Relaxed structures from a DFT study of these cases:
- H2 adsorbed on AlN(0001), with NH2 on three in four of the top Al atoms and NH3 on the rest, carrying the product of Mo(PhEt)2 → Mo(PhEt)* + PhEt
- the reaction Mo(PhEt)* + H2 → Mo(H2)* + PhEt (with the co-reactant's H-H bond parted) on AlN(0001), with NH2 on three in four of the top Al atoms and NH3 on the rest, carrying the product of Mo(PhEt)2 → Mo(PhEt)* + PhEt
- the reaction Mo(PhEt)* + H2 → MoH(PhEt·H)* on AlN(0001), with NH2 on three in four of the top Al atoms and NH3 on the rest, carrying the product of Mo(PhEt)2 → Mo(PhEt)* + PhEt

They can include metastable forms and reference structures, such as a clean host or a free molecule. Learned potentials proposed many of the starting structures, and made any amorphous part.

A slab (Al48C8H48MoN60), relaxed in r2SCAN+rVV10 with the first 57 atoms held:
165
Lattice="10.7517 0 0 -5.3759 9.3113 0 0 0 30" pbc="T T F"
H 1.787 0.009 6
H -0.886 1.552 6
H 1.786 3.095 6
H 7.163 3.113 6
H 4.49 4.656 6
H 1.787 6.216 6
H 7.163 6.199 6
H -0.885 7.759 6
H 1.787 9.303 6
N 7.169 0.002 7.022
N 4.48 1.552 7.023
N 9.854 1.552 7.022
N 1.793 3.106 7.022
N 7.169 3.103 7.022
N -0.896 4.656 7.023
N 4.478 4.656 7.022
N -3.583 6.209 7.023
N 1.793 6.206 7.022
N -0.897 7.76 7.023
N 4.48 7.759 7.023
N -3.583 9.31 7.023
Al 3.621 0.063 7.587
Al 0.896 1.552 7.617
Al 6.199 1.552 7.587
Al 3.62 3.041 7.587
Al -1.755 3.167 7.587
Al 0.823 4.656 7.587
Al 6.272 4.656 7.617
Al -1.755 6.144 7.587
Al 3.62 6.271 7.587
Al 0.896 7.76 7.617
Al 6.199 7.759 7.587
Al 3.621 9.248 7.587
N 3.584 0 9.482
N 8.96 0 9.482
N 0.896 1.552 9.482
N 6.272 1.552 9.482
N -1.792 3.104 9.482
N 3.584 3.104 9.482
N 0.896 4.656 9.482
N 6.272 4.656 9.482
N -1.792 6.207 9.482
N 3.584 6.207 9.482
N -4.48 7.759 9.482
N 0.896 7.759 9.482
Al 1.792 0 10.07
Al 7.168 0 10.07
Al -0.896 1.552 10.07
Al 4.48 1.552 10.07
Al 1.792 3.104 10.07
Al 7.168 3.104 10.07
Al -0.896 4.656 10.07
Al 4.48 4.656 10.07
Al -3.584 6.207 10.07
Al 1.792 6.207 10.07
Al -0.896 7.759 10.07
Al 4.48 7.759 10.07
N 1.79 0.004 11.963
N 7.165 -0.001 11.963
N -0.893 1.553 11.96
N 4.482 1.557 11.972
N 1.79 3.102 11.961
N 7.168 3.106 11.968
N -0.894 4.653 11.97
N 4.484 4.655 11.966
N 1.79 6.209 11.96
N 7.164 6.2 11.963
N -0.89 7.76 11.964
N 4.476 7.76 11.971
Al 3.584 0.001 12.543
Al -1.793 6.206 12.544
Al -4.478 7.756 12.542
Al 8.956 0.009 12.554
Al 0.893 1.557 12.568
Al 6.279 1.553 12.562
Al 3.577 3.11 12.559
Al 8.961 3.098 12.563
Al 0.902 4.656 12.56
Al 6.271 4.65 12.576
Al 3.578 6.201 12.556
Al 0.903 7.758 12.57
N 3.584 0.005 14.439
N -1.795 6.208 14.437
N 6.271 7.753 14.438
N 8.955 0.006 14.451
N 0.892 1.551 14.452
N 6.275 1.551 14.466
N -1.784 3.099 14.462
N 3.573 3.109 14.458
N 6.272 4.649 14.471
N 0.901 4.654 14.454
N 3.58 6.203 14.453
N 0.904 7.758 14.456
Al 4.482 7.761 14.944
Al 4.472 1.553 14.967
Al -0.892 4.666 14.974
Al -3.577 6.213 15.045
Al -0.902 7.759 15.017
Al -3.583 9.301 15.021
Al -0.889 1.542 15.077
Al 1.779 3.094 15.075
Al 7.177 3.107 15.075
Al 4.483 4.654 15.062
Al 1.784 6.204 15.083
Al 1.79 9.302 15.067
N 9.883 1.395 16.924
N 4.592 1.674 16.94
N 1.654 3.09 16.94
N 7.311 3.146 16.934
N 4.469 4.525 16.935
N -0.951 4.628 16.929
N 1.682 6.112 16.924
N -3.569 6.251 16.922
N 4.362 7.705 16.902
N -0.934 7.782 16.885
N -3.559 9.246 16.893
N 1.875 9.173 16.941
H 4.457 2.699 17.139
H 3.5 8.254 17.128
H 0.879 0.235 17.18
H 2.357 0.739 17.188
H 5.566 1.467 17.165
H -1.778 4.059 17.175
H -0.088 4.164 17.249
H 4.176 6.74 17.172
H -0.182 7.158 17.189
H -0.606 8.688 17.196
H 7.962 2.481 17.336
H 7.391 5.319 17.273
H 6.243 6.417 17.258
H 9.208 0.821 17.404
H 1.3 2.245 17.361
H 3.643 4.899 17.391
H 1.548 5.208 17.356
H -1.067 5.512 17.433
H 1.244 8.533 17.402
H 7.31 0.686 17.522
H 2.449 3.37 17.498
H 5.271 4.811 17.479
H 5.137 8.047 17.474
H 4.027 1.122 17.594
H -0.554 2.103 17.569
H 6.559 3.302 17.587
H 2.036 6.752 17.616
Mo -2.654 7.755 18.386
H 4.652 6.187 19.235
H 3.618 3.534 19.67
H 4.815 8.733 19.734
H -0.092 7.706 19.886
H 1.597 0.673 19.984
H 3.244 2.973 19.987
C -1.173 7.745 20
C -1.828 9.013 20.037
H 4.119 0.624 20.055
H -1.397 5.567 20.106
H 6.854 5.662 20.109
C -1.908 6.524 20.089
C -3.335 6.592 20.123
C -3.258 9.03 20.056
C 4.432 6.657 20.198
H 3.356 6.843 20.249
C -4.042 7.835 20.154
C 5.223 7.946 20.385
H 4.676 5.928 20.971
H 5.045 8.303 21.408

A slab (Al48C8H48MoN60), relaxed in r2SCAN+rVV10 with the first 57 atoms held:
165
Lattice="10.7517 0 0 -5.3759 9.3113 0 0 0 30" pbc="T T F"
H 1.787 0.009 6
H -0.886 1.552 6
H 1.786 3.095 6
H 7.163 3.113 6
H 4.49 4.656 6
H 1.787 6.216 6
H 7.163 6.199 6
H -0.885 7.759 6
H 1.787 9.303 6
N 7.169 0.002 7.022
N 4.48 1.552 7.023
N 9.854 1.552 7.022
N 1.793 3.106 7.022
N 7.169 3.103 7.022
N -0.896 4.656 7.023
N 4.478 4.656 7.022
N -3.583 6.209 7.023
N 1.793 6.206 7.022
N -0.897 7.76 7.023
N 4.48 7.759 7.023
N -3.583 9.31 7.023
Al 3.621 0.063 7.587
Al 0.896 1.552 7.617
Al 6.199 1.552 7.587
Al 3.62 3.041 7.587
Al -1.755 3.167 7.587
Al 0.823 4.656 7.587
Al 6.272 4.656 7.617
Al -1.755 6.144 7.587
Al 3.62 6.271 7.587
Al 0.896 7.76 7.617
Al 6.199 7.759 7.587
Al 3.621 9.248 7.587
N 3.584 0 9.482
N 8.96 0 9.482
N 0.896 1.552 9.482
N 6.272 1.552 9.482
N -1.792 3.104 9.482
N 3.584 3.104 9.482
N 0.896 4.656 9.482
N 6.272 4.656 9.482
N -1.792 6.207 9.482
N 3.584 6.207 9.482
N -4.48 7.759 9.482
N 0.896 7.759 9.482
Al 1.792 0 10.07
Al 7.168 0 10.07
Al -0.896 1.552 10.07
Al 4.48 1.552 10.07
Al 1.792 3.104 10.07
Al 7.168 3.104 10.07
Al -0.896 4.656 10.07
Al 4.48 4.656 10.07
Al -3.584 6.207 10.07
Al 1.792 6.207 10.07
Al -0.896 7.759 10.07
Al 4.48 7.759 10.07
N 1.789 0.004 11.963
N 7.165 -0.001 11.963
N -0.893 1.553 11.96
N 4.482 1.557 11.972
N 1.79 3.102 11.961
N 7.168 3.106 11.968
N -0.894 4.653 11.97
N 4.484 4.655 11.966
N 1.79 6.209 11.961
N 7.164 6.2 11.963
N -0.89 7.759 11.964
N 4.476 7.76 11.971
Al 3.584 0.001 12.542
Al -1.793 6.206 12.544
Al -4.478 7.756 12.542
Al 8.956 0.009 12.554
Al 0.892 1.557 12.568
Al 6.279 1.553 12.562
Al 3.576 3.11 12.559
Al 8.961 3.098 12.563
Al 0.902 4.656 12.56
Al 6.27 4.65 12.577
Al 3.578 6.201 12.557
Al 0.903 7.758 12.569
N 3.584 0.005 14.438
N -1.795 6.207 14.437
N 6.271 7.753 14.437
N 8.955 0.005 14.451
N 0.892 1.552 14.451
N 6.275 1.551 14.465
N -1.784 3.1 14.462
N 3.573 3.108 14.459
N 6.272 4.649 14.472
N 0.901 4.654 14.455
N 3.58 6.203 14.454
N 0.904 7.758 14.456
Al 4.482 7.761 14.944
Al 4.472 1.552 14.965
Al -0.892 4.666 14.975
Al -3.578 6.213 15.046
Al -0.902 7.759 15.016
Al -3.583 9.302 15.019
Al -0.889 1.542 15.076
Al 1.78 3.094 15.076
Al 7.177 3.107 15.076
Al 4.482 4.654 15.064
Al 1.784 6.205 15.083
Al 1.791 9.302 15.067
N 9.883 1.396 16.923
N 4.593 1.669 16.939
N 1.657 3.092 16.942
N 7.313 3.145 16.934
N 4.47 4.522 16.937
N -0.952 4.628 16.93
N 1.679 6.112 16.923
N -3.568 6.253 16.923
N 4.364 7.705 16.903
N -0.933 7.784 16.883
N 1.875 9.172 16.941
N -3.561 9.252 16.889
H 4.458 2.694 17.139
H 3.502 8.253 17.129
H 0.877 0.238 17.176
H 2.351 0.749 17.18
H 5.566 1.462 17.163
H -1.779 4.059 17.176
H 4.179 6.739 17.172
H -0.184 7.155 17.188
H -0.597 8.687 17.191
H 7.963 2.479 17.334
H -0.09 4.165 17.251
H 7.397 5.322 17.276
H 6.243 6.414 17.26
H 9.209 0.82 17.403
H 1.298 2.249 17.366
H 3.648 4.895 17.401
H 1.549 5.206 17.351
H -1.068 5.512 17.435
H 1.25 8.528 17.403
H 7.311 0.683 17.525
H 2.456 3.369 17.495
H 5.275 4.801 17.48
H 5.138 8.047 17.476
H 4.027 1.113 17.589
H -0.555 2.103 17.57
H 6.561 3.3 17.588
H 2.04 6.748 17.616
Mo -2.655 7.766 18.381
H 4.657 6.176 19.228
H 4.801 8.721 19.748
H -0.093 7.76 19.879
H 1.567 0.68 19.982
H 4.085 0.668 20.038
C -1.175 7.786 19.993
C -3.276 9.043 20.046
C -1.847 9.047 20.019
H -1.368 5.609 20.141
H 6.882 5.666 20.113
C -3.321 6.604 20.122
C -1.893 6.557 20.096
C -4.045 7.839 20.147
C 4.44 6.637 20.196
H 3.363 6.814 20.255
C 5.22 7.931 20.388
H 4.695 5.904 20.962
H 5.048 8.278 21.416
H -2.88 7.922 22.801
H -2.92 7.935 23.544

A slab (Al48C8H46MoN60), relaxed in r2SCAN+rVV10 with the first 57 atoms held:
163
Lattice="10.7517 0 0 -5.3759 9.3113 0 0 0 30" pbc="T T F"
H 1.787 0.009 6
H -0.886 1.552 6
H 1.786 3.095 6
H 7.163 3.113 6
H 4.49 4.656 6
H 1.787 6.216 6
H 7.163 6.199 6
H -0.885 7.759 6
H 1.787 9.303 6
N 7.169 0.002 7.022
N 4.48 1.552 7.023
N 9.854 1.552 7.022
N 1.793 3.106 7.022
N 7.169 3.103 7.022
N -0.896 4.656 7.023
N 4.478 4.656 7.022
N -3.583 6.209 7.023
N 1.793 6.206 7.022
N -0.897 7.76 7.023
N 4.48 7.759 7.023
N -3.583 9.31 7.023
Al 3.621 0.063 7.587
Al 0.896 1.552 7.617
Al 6.199 1.552 7.587
Al 3.62 3.041 7.587
Al -1.755 3.167 7.587
Al 0.823 4.656 7.587
Al 6.272 4.656 7.617
Al -1.755 6.144 7.587
Al 3.62 6.271 7.587
Al 0.896 7.76 7.617
Al 6.199 7.759 7.587
Al 3.621 9.248 7.587
N 3.584 0 9.482
N 8.96 0 9.482
N 0.896 1.552 9.482
N 6.272 1.552 9.482
N -1.792 3.104 9.482
N 3.584 3.104 9.482
N 0.896 4.656 9.482
N 6.272 4.656 9.482
N -1.792 6.207 9.482
N 3.584 6.207 9.482
N -4.48 7.759 9.482
N 0.896 7.759 9.482
Al 1.792 0 10.07
Al 7.168 0 10.07
Al -0.896 1.552 10.07
Al 4.48 1.552 10.07
Al 1.792 3.104 10.07
Al 7.168 3.104 10.07
Al -0.896 4.656 10.07
Al 4.48 4.656 10.07
Al -3.584 6.207 10.07
Al 1.792 6.207 10.07
Al -0.896 7.759 10.07
Al 4.48 7.759 10.07
N 1.789 0.005 11.964
N -0.894 1.552 11.961
N 4.483 1.557 11.972
N 1.792 3.102 11.963
N 7.166 3.107 11.967
N -0.894 4.652 11.972
N 4.482 4.657 11.968
N 1.791 6.209 11.96
N 7.163 6.2 11.963
N -0.892 7.758 11.963
N 4.477 7.76 11.97
N 1.792 9.309 11.961
Al 3.584 0.001 12.54
Al -1.796 6.207 12.543
Al 6.272 7.757 12.544
Al 8.957 0.006 12.559
Al 6.281 1.549 12.558
Al 0.891 1.558 12.569
Al 3.581 3.11 12.561
Al 8.957 3.096 12.558
Al 0.905 4.657 12.555
Al 6.269 4.652 12.578
Al 3.579 6.206 12.562
Al 0.903 7.759 12.566
N 3.587 0.003 14.436
N -1.797 6.203 14.439
N -4.478 7.755 14.438
N 0.899 7.756 14.449
N 8.957 0.003 14.454
N 6.281 1.544 14.458
N 0.891 1.557 14.455
N 3.581 3.106 14.465
N 8.958 3.098 14.456
N 0.901 4.654 14.453
N 6.267 4.654 14.474
N 3.576 6.213 14.461
Al -0.897 4.658 14.95
Al 4.484 1.545 14.963
Al -0.904 7.756 15.014
Al 4.487 7.768 14.973
Al -3.581 9.305 15.015
Al 9.858 1.543 15.082
Al 1.784 3.098 15.066
Al 7.164 3.105 15.064
Al 4.478 4.666 15.073
Al -3.58 6.216 15.051
Al 1.78 6.209 15.075
Al 1.791 9.296 15.074
N 9.831 1.402 16.922
N 4.521 1.705 16.938
N 7.056 3.028 16.935
N 1.628 3.105 16.941
N -0.892 4.524 16.915
N 4.443 4.801 16.93
N -3.543 6.249 16.932
N 1.643 6.151 16.922
N 4.483 7.695 16.929
N -0.952 7.761 16.884
N 1.853 9.187 16.941
N -3.547 9.29 16.882
H 5.477 2.097 17.139
H 0.012 4.045 17.135
H 0.907 0.31 17.183
H 2.438 0.725 17.191
H 3.857 2.446 17.161
H -1.643 3.883 17.173
H 4.404 6.695 17.175
H -0.234 7.088 17.17
H 3.652 8.212 17.249
H -0.502 8.625 17.159
H 9.107 0.841 17.35
H 3.541 5.028 17.332
H -2.948 5.502 17.266
H 6.291 5.978 17.28
H 1.39 2.24 17.403
H 7.781 2.496 17.404
H 1.476 5.278 17.396
H 5.306 8.038 17.432
H 1.311 8.448 17.364
H 7.059 0.705 17.495
H 2.31 3.571 17.523
H 6.885 3.853 17.492
H -0.978 5.364 17.493
H 4.316 0.936 17.586
H -0.543 2.027 17.616
H 4.952 4.221 17.579
H 2.104 6.769 17.572
Mo -2.679 7.81 18.381
H 8.302 4.044 19.341
H 6.004 5.235 19.417
H 1.328 0.66 19.884
H -0.163 8.049 19.942
H 3.845 0.857 20.004
C -1.247 7.992 20.028
C -3.438 9.077 19.994
C -2.014 9.196 19.998
C -3.289 6.617 20.141
C -4.084 7.81 20.111
H 7.032 3.14 20.173
C 7.633 4.051 20.206
C 6.746 5.289 20.226
H -1.246 5.825 20.249
C -1.863 6.711 20.164
H 5.585 7.744 20.158
H 8.261 4.002 21.096
H 6.158 5.274 21.151

A slab (Al48C8H48MoN60), relaxed in r2SCAN+rVV10 with the first 57 atoms held:
165
Lattice="10.7517 0 0 -5.3759 9.3113 0 0 0 30" pbc="T T F"
H 1.787 0.009 6
H -0.886 1.552 6
H 1.786 3.095 6
H 7.163 3.113 6
H 4.49 4.656 6
H 1.787 6.216 6
H 7.163 6.199 6
H -0.885 7.759 6
H 1.787 9.303 6
N 7.169 0.002 7.022
N 4.48 1.552 7.023
N 9.854 1.552 7.022
N 1.793 3.106 7.022
N 7.169 3.103 7.022
N -0.896 4.656 7.023
N 4.478 4.656 7.022
N -3.583 6.209 7.023
N 1.793 6.206 7.022
N -0.897 7.76 7.023
N 4.48 7.759 7.023
N -3.583 9.31 7.023
Al 3.621 0.063 7.587
Al 0.896 1.552 7.617
Al 6.199 1.552 7.587
Al 3.62 3.041 7.587
Al -1.755 3.167 7.587
Al 0.823 4.656 7.587
Al 6.272 4.656 7.617
Al -1.755 6.144 7.587
Al 3.62 6.271 7.587
Al 0.896 7.76 7.617
Al 6.199 7.759 7.587
Al 3.621 9.248 7.587
N 3.584 0 9.482
N 8.96 0 9.482
N 0.896 1.552 9.482
N 6.272 1.552 9.482
N -1.792 3.104 9.482
N 3.584 3.104 9.482
N 0.896 4.656 9.482
N 6.272 4.656 9.482
N -1.792 6.207 9.482
N 3.584 6.207 9.482
N -4.48 7.759 9.482
N 0.896 7.759 9.482
Al 1.792 0 10.07
Al 7.168 0 10.07
Al -0.896 1.552 10.07
Al 4.48 1.552 10.07
Al 1.792 3.104 10.07
Al 7.168 3.104 10.07
Al -0.896 4.656 10.07
Al 4.48 4.656 10.07
Al -3.584 6.207 10.07
Al 1.792 6.207 10.07
Al -0.896 7.759 10.07
Al 4.48 7.759 10.07
N 1.79 0.004 11.963
N -0.893 1.553 11.96
N 4.482 1.556 11.97
N 1.791 3.102 11.961
N 7.167 3.107 11.962
N -0.895 4.652 11.97
N 4.483 4.656 11.964
N 1.79 6.208 11.966
N 7.164 6.202 11.963
N -0.888 7.759 11.964
N 4.475 7.76 11.974
N 1.79 9.309 11.965
Al -1.793 6.207 12.544
Al -4.479 7.759 12.544
Al -1.791 9.31 12.541
Al 8.957 0.011 12.558
Al 0.893 1.557 12.568
Al 6.28 1.554 12.559
Al 3.579 3.11 12.555
Al 8.957 3.098 12.56
Al 0.9 4.652 12.563
Al 6.27 4.65 12.572
Al 3.58 6.201 12.559
Al 0.903 7.758 12.573
N 3.588 0 14.436
N -1.794 6.207 14.437
N 6.27 7.76 14.441
N 8.959 0.014 14.457
N 0.898 1.554 14.451
N 6.277 1.554 14.457
N 3.582 3.108 14.452
N 8.959 3.099 14.455
N 0.895 4.647 14.461
N 6.271 4.651 14.46
N 3.583 6.203 14.462
N 0.905 7.757 14.466
Al 4.478 1.55 14.954
Al -0.907 4.657 14.975
Al -3.581 6.214 15.034
Al -0.903 7.756 15.027
Al 4.482 7.767 14.955
Al -3.576 9.306 15.023
Al -0.882 1.558 15.076
Al 1.797 3.092 15.075
Al 7.175 3.111 15.084
Al 4.488 4.652 15.065
Al 1.785 6.201 15.073
Al 1.791 9.308 15.065
N 4.593 1.618 16.919
N -0.814 1.664 16.942
N 1.917 2.999 16.921
N 7.311 3.156 16.923
N 4.56 4.513 16.937
N -0.839 4.691 16.93
N 1.688 6.107 16.932
N -3.579 6.26 16.909
N 4.311 7.732 16.92
N -0.93 7.768 16.896
N -3.541 9.257 16.895
N 1.912 9.265 16.943
H 4.546 2.639 17.141
H 3.49 8.363 17.121
H 2.047 0.907 17.181
H 5.527 1.301 17.179
H 0.068 5.12 17.174
H 7.331 5.297 17.218
H 6.23 6.443 17.23
H 4.006 6.789 17.157
H -0.232 7.112 17.241
H -0.582 8.66 17.223
H -4.507 9.196 17.193
H -0.871 3.713 17.252
H 1.944 5.215 17.337
H 7.387 0.861 17.387
H 0.1 1.565 17.359
H 8.16 2.82 17.356
H 2.754 3.304 17.392
H 5.431 4.75 17.388
H -1.544 5.236 17.437
H 3.918 1.112 17.499
H 9.308 1.106 17.502
H 3.82 4.875 17.522
H 1.277 8.718 17.507
H 1.151 3.104 17.568
H 6.58 3.186 17.616
H 1.932 6.837 17.585
H 5.073 7.956 17.564
Mo -2.653 7.754 18.386
H 4.623 6.244 19.229
H 1.089 4.903 19.708
H 4.819 8.802 19.727
H -0.106 7.647 19.905
H 4.148 0.594 20.048
H 1.635 0.695 19.989
H 1.525 4.361 19.974
C -1.188 7.71 20.007
C -1.816 8.993 20.037
H -1.462 5.539 20.145
H 6.796 5.686 20.097
C -1.95 6.507 20.101
C -3.375 6.605 20.118
C -4.055 7.863 20.144
C -3.245 9.04 20.056
C 4.394 6.731 20.182
H 3.322 6.943 20.211
C 5.211 8.002 20.373
H 4.606 6.004 20.968
H 5.04 8.361 21.398

A slab (Al48C8H48MoN60), relaxed in r2SCAN+rVV10 with the first 57 atoms held:
165
Lattice="10.7517 0 0 -5.3759 9.3113 0 0 0 30" pbc="T T F"
H 1.787 0.009 6
H -0.886 1.552 6
H 1.786 3.095 6
H 7.163 3.113 6
H 4.49 4.656 6
H 1.787 6.216 6
H 7.163 6.199 6
H -0.885 7.759 6
H 1.787 9.303 6
N 7.169 0.002 7.022
N 4.48 1.552 7.023
N 9.854 1.552 7.022
N 1.793 3.106 7.022
N 7.169 3.103 7.022
N -0.896 4.656 7.023
N 4.478 4.656 7.022
N -3.583 6.209 7.023
N 1.793 6.206 7.022
N -0.897 7.76 7.023
N 4.48 7.759 7.023
N -3.583 9.31 7.023
Al 3.621 0.063 7.587
Al 0.896 1.552 7.617
Al 6.199 1.552 7.587
Al 3.62 3.041 7.587
Al -1.755 3.167 7.587
Al 0.823 4.656 7.587
Al 6.272 4.656 7.617
Al -1.755 6.144 7.587
Al 3.62 6.271 7.587
Al 0.896 7.76 7.617
Al 6.199 7.759 7.587
Al 3.621 9.248 7.587
N 3.584 0 9.482
N 8.96 0 9.482
N 0.896 1.552 9.482
N 6.272 1.552 9.482
N -1.792 3.104 9.482
N 3.584 3.104 9.482
N 0.896 4.656 9.482
N 6.272 4.656 9.482
N -1.792 6.207 9.482
N 3.584 6.207 9.482
N -4.48 7.759 9.482
N 0.896 7.759 9.482
Al 1.792 0 10.07
Al 7.168 0 10.07
Al -0.896 1.552 10.07
Al 4.48 1.552 10.07
Al 1.792 3.104 10.07
Al 7.168 3.104 10.07
Al -0.896 4.656 10.07
Al 4.48 4.656 10.07
Al -3.584 6.207 10.07
Al 1.792 6.207 10.07
Al -0.896 7.759 10.07
Al 4.48 7.759 10.07
N 1.79 0.006 11.963
N -0.893 1.552 11.961
N 4.484 1.556 11.973
N 1.792 3.102 11.964
N 7.166 3.106 11.967
N -0.894 4.652 11.972
N 4.482 4.656 11.967
N 1.79 6.209 11.96
N 7.164 6.2 11.963
N -0.892 7.759 11.964
N 4.477 7.76 11.97
N 1.791 9.309 11.96
Al 3.584 0.001 12.543
Al -1.795 6.206 12.542
Al -4.478 7.758 12.541
Al 8.956 0.007 12.557
Al 6.281 1.549 12.56
Al 0.892 1.557 12.57
Al 3.58 3.11 12.561
Al 8.957 3.096 12.56
Al 0.904 4.657 12.557
Al 6.268 4.651 12.576
Al 3.578 6.205 12.56
Al 0.903 7.759 12.567
N 3.587 0.003 14.439
N -1.797 6.202 14.439
N -4.476 7.758 14.433
N 0.899 7.756 14.449
N 8.955 0.005 14.451
N 6.282 1.546 14.462
N 0.892 1.557 14.457
N 3.58 3.105 14.465
N 8.958 3.099 14.458
N 0.9 4.655 14.456
N 6.267 4.652 14.471
N 3.576 6.212 14.457
Al 4.484 1.545 14.966
Al -0.897 4.658 14.955
Al -3.583 6.216 15.042
Al -0.904 7.755 15.014
Al 4.487 7.77 14.96
Al -3.58 9.305 15.022
Al 9.858 1.542 15.083
Al 1.784 3.098 15.069
Al 7.165 3.106 15.069
Al 4.478 4.665 15.071
Al 1.782 6.209 15.076
Al 1.79 9.296 15.076
N 9.832 1.394 16.922
N 4.524 1.706 16.941
N 7.062 3.03 16.946
N 1.628 3.101 16.942
N -0.896 4.522 16.922
N 4.446 4.8 16.928
N -3.558 6.242 16.919
N 1.651 6.151 16.924
N -0.956 7.745 16.882
N 4.492 7.695 16.908
N 1.849 9.185 16.942
N -3.545 9.286 16.893
H 5.475 2.108 17.141
H 0.01 4.046 17.142
H 4.408 6.694 17.147
H 0.913 0.311 17.198
H 2.448 0.713 17.206
H 3.849 2.437 17.168
H -1.643 3.877 17.182
H -0.233 7.076 17.166
H 3.669 8.212 17.247
H -0.517 8.609 17.176
H 9.098 0.838 17.342
H 3.545 5.022 17.334
H -2.95 5.506 17.253
H 6.28 5.959 17.266
H 1.386 2.236 17.401
H 7.781 2.483 17.406
H 1.478 5.276 17.394
H 5.325 8.027 17.403
H 1.321 8.433 17.36
H 7.048 0.693 17.506
H 2.304 3.568 17.531
H 6.911 3.86 17.502
H -0.987 5.36 17.503
H 4.336 0.932 17.587
H -0.552 2.022 17.618
H 4.962 4.224 17.576
H 2.128 6.755 17.576
Mo -2.685 7.773 18.38
H 4.547 6.296 19.268
H 4.81 8.854 19.616
H 8.124 1.116 19.807
H -0.141 7.639 19.903
H 4.151 0.606 20.041
H 1.638 0.748 19.962
H 7.759 1.735 20
C -1.221 7.721 20.007
C -1.828 9.014 20.023
C -3.256 9.084 20.034
H 6.725 5.745 20.105
C -2.003 6.531 20.108
C -3.428 6.653 20.117
C -4.087 7.922 20.128
H -1.529 5.558 20.176
C 4.342 6.828 20.201
H 3.274 7.06 20.236
C 5.177 8.096 20.324
H 4.554 6.138 21.02
H 4.999 8.524 21.319

A slab (Al48C8H46MoN60), relaxed in r2SCAN+rVV10 with the first 57 atoms held:
163
Lattice="10.7517 0 0 -5.3759 9.3113 0 0 0 30" pbc="T T F"
H 1.787 0.009 6
H -0.886 1.552 6
H 1.786 3.095 6
H 7.163 3.113 6
H 4.49 4.656 6
H 1.787 6.216 6
H 7.163 6.199 6
H -0.885 7.759 6
H 1.787 9.303 6
N 7.169 0.002 7.022
N 4.48 1.552 7.023
N 9.854 1.552 7.022
N 1.793 3.106 7.022
N 7.169 3.103 7.022
N -0.896 4.656 7.023
N 4.478 4.656 7.022
N -3.583 6.209 7.023
N 1.793 6.206 7.022
N -0.897 7.76 7.023
N 4.48 7.759 7.023
N -3.583 9.31 7.023
Al 3.621 0.063 7.587
Al 0.896 1.552 7.617
Al 6.199 1.552 7.587
Al 3.62 3.041 7.587
Al -1.755 3.167 7.587
Al 0.823 4.656 7.587
Al 6.272 4.656 7.617
Al -1.755 6.144 7.587
Al 3.62 6.271 7.587
Al 0.896 7.76 7.617
Al 6.199 7.759 7.587
Al 3.621 9.248 7.587
N 3.584 0 9.482
N 8.96 0 9.482
N 0.896 1.552 9.482
N 6.272 1.552 9.482
N -1.792 3.104 9.482
N 3.584 3.104 9.482
N 0.896 4.656 9.482
N 6.272 4.656 9.482
N -1.792 6.207 9.482
N 3.584 6.207 9.482
N -4.48 7.759 9.482
N 0.896 7.759 9.482
Al 1.792 0 10.07
Al 7.168 0 10.07
Al -0.896 1.552 10.07
Al 4.48 1.552 10.07
Al 1.792 3.104 10.07
Al 7.168 3.104 10.07
Al -0.896 4.656 10.07
Al 4.48 4.656 10.07
Al -3.584 6.207 10.07
Al 1.792 6.207 10.07
Al -0.896 7.759 10.07
Al 4.48 7.759 10.07
N 1.789 0.004 11.963
N 7.166 -0.001 11.963
N -0.893 1.553 11.96
N 4.482 1.557 11.972
N 1.79 3.102 11.961
N 7.168 3.106 11.968
N -0.894 4.653 11.97
N 4.484 4.655 11.966
N 1.79 6.209 11.961
N 7.164 6.2 11.963
N -0.89 7.759 11.964
N 4.476 7.76 11.972
Al 3.584 0.001 12.542
Al -1.794 6.206 12.544
Al -4.478 7.756 12.542
Al 8.956 0.009 12.554
Al 0.893 1.557 12.568
Al 6.279 1.553 12.561
Al 3.577 3.11 12.559
Al 8.961 3.098 12.563
Al 0.902 4.656 12.56
Al 6.271 4.651 12.577
Al 3.578 6.201 12.557
Al 0.903 7.758 12.569
N 3.584 0.005 14.437
N -1.795 6.207 14.437
N 6.272 7.753 14.438
N 8.956 0.005 14.451
N 0.892 1.552 14.451
N 6.275 1.551 14.465
N -1.784 3.1 14.462
N 3.573 3.108 14.458
N 6.272 4.65 14.473
N 0.901 4.654 14.455
N 3.58 6.203 14.454
N 0.904 7.758 14.455
Al 4.482 7.761 14.944
Al 4.472 1.553 14.965
Al -0.892 4.666 14.975
Al -3.577 6.214 15.048
Al -0.902 7.76 15.015
Al -3.583 9.302 15.018
Al -0.889 1.542 15.076
Al 1.78 3.094 15.076
Al 7.177 3.107 15.076
Al 4.482 4.654 15.064
Al 1.784 6.205 15.083
Al 1.791 9.302 15.067
N 9.883 1.395 16.924
N 4.593 1.67 16.939
N 1.657 3.092 16.941
N 7.313 3.144 16.933
N 4.471 4.522 16.937
N -0.953 4.629 16.93
N 1.679 6.112 16.923
N -3.567 6.254 16.926
N 4.363 7.705 16.904
N -0.932 7.785 16.882
N -3.561 9.25 16.889
N 1.875 9.172 16.941
H 4.458 2.695 17.138
H 3.5 8.253 17.128
H 0.876 0.236 17.174
H 2.352 0.745 17.184
H 5.566 1.464 17.162
H -1.779 4.059 17.175
H 4.177 6.739 17.173
H -0.184 7.156 17.186
H -0.595 8.689 17.189
H 7.965 2.48 17.333
H -0.091 4.167 17.252
H 7.393 5.322 17.279
H 6.247 6.423 17.264
H 9.208 0.821 17.403
H 1.3 2.247 17.364
H 3.65 4.896 17.401
H 1.549 5.205 17.351
H -1.071 5.513 17.435
H 1.25 8.528 17.402
H 7.31 0.684 17.524
H 2.457 3.369 17.494
H 5.277 4.803 17.477
H 5.136 8.048 17.477
H 4.028 1.114 17.59
H -0.553 2.103 17.569
H 6.562 3.3 17.589
H 2.036 6.748 17.617
Mo -2.649 7.768 18.384
H 4.686 6.173 19.228
H 4.818 8.709 19.772
H -0.076 7.782 19.865
H 1.569 0.676 19.977
H 4.088 0.682 20.018
C -1.158 7.801 19.984
C -3.267 9.043 20.05
C -1.838 9.057 20.012
H -1.335 5.621 20.126
H 6.915 5.663 20.13
C -3.294 6.605 20.135
C -1.866 6.567 20.094
C 4.468 6.621 20.202
C -4.025 7.834 20.163
H 3.39 6.79 20.266
C 5.24 7.917 20.408
H 4.729 5.88 20.959
H 5.065 8.254 21.438
